First-principles data

With rev-vdW-DF2, we obtain for HCO coadsorbed with acac on Mo(110) (acac preadsorbed at 2.3 nm⁻²) (1.75 nm² cell, acac: acetylacetonate) (remark: the layer rearranges into a higher form than its reference, and a lower one may exist; the layer has a lower arrangement that the search missed) a shortest C–Mo bond length between adsorbate and surface of 2.12 Å, a shortest O–Mo bond length between adsorbate and surface of 2.11 Å, an internal C-H bond length of the adsorbate of 1.10 Å and an internal C-O bond length of the adsorbate of 1.41 Å.